Simulation summary

interstitial O near the interface of amorphous Al2O3 on amorphous SiO2, 5.5 Å into the amorphous Al2O3 from interface 2, bonded to 1 O at charge +2, bonded to 2 Al at charge -2
functional: HSE06
remark: one site in one model; a metastable level; includes a wider rearrangement of the stack; the defect moves or rebonds away from this site; not converged with the cell's size; its depth differs with its charge; this method missed its lab check
ε(0/-1) − E_VBM, a-Al2O3: 2.94 eV
separation between the amorphous Al2O3 conduction-band edge and the 0/-1 trap level, EC − Et: 2.50 eV
ε(0/-1) − E_VBM, a-SiO2: 3.43 eV
separation between the amorphous SiO2 conduction-band edge and the 0/-1 trap level, EC − Et: 4.05 eV